| Compound | Method | κL along a at 300 K (HSE06, BTE) [W m-1 K-1] | bb component of the lattice thermal conductivity tensor at 300 K (BTE with HSE06 force constants) [W m-1 K-1] | κL along c at 300 K (HSE06, phonon BTE) [W m-1 K-1] | Phonon MFP at 50% of cumulative κL at 300 K from the HSE06 Boltzmann transport equation [nm] | Average lattice thermal conductivity without isotope scattering at 300 K from the Boltzmann transport equation using HSE06 [W m-1 K-1] | 4-phonon to total scattering rate ratio τ_4ph⁻¹/τ_tot⁻¹ for heat-carrying modes at 300 K (HSE06) [%] |
|---|---|---|---|---|---|---|---|
| stannite-type CuZn2GaSe4 | DFT-HSE06 | 8.12 | 8.12 | 9.26 | 133.6 | 8.63 | 12.9 |